Simulation summary

Q: What does r²SCAN+D3(BJ) give for a Sc-on-Nb substitution in 2H-niobium(IV) selenide (25% Sc doping) (remark: doubtful: a label or description may not fit the structure that was computed)?
A: The c lattice constant is 13.04 Å.

Task: estimate the HSEsol result for TiCr3C2N2 (C2/m, #12).
Answer: volume 8.3 Å³ per atom